| compound | symmetry | case | method | remark | calculated bandgap [eV] | experiment |
|---|---|---|---|---|---|---|
| SnTaNbO<sub>6</sub> | Cm, #8 | -1% equibiaxial strain in (001) | Hartree-Fock | doubtful: it relaxed to a cell whose proportions differ from the given one's by over 8% | 10.3 | - |
| thallium bismuth sulfide | R3m, #160 | constrained to the TlBiSe<sub>2</sub> lattice | GLLB-SC | - | 2.1 | unstrained TlBiS2 (R-3m): band gap = 0.4 eV |